Formula; System; Functional; Remark; Energy measured from the phase-separated perovskites 0.25 BaTiO3 + 0.75 CaZrO3 [meV per formula unit]
perovskite BaTiO3:Ca,Zr (6 Ca_Ba + 6 Zr_Ti per 8 f.u.); one special quasirandom structure, stress-free; LDA; "not checked against measurements; the perovskite cell's tilts and polarity may come from its cation order"; 147.1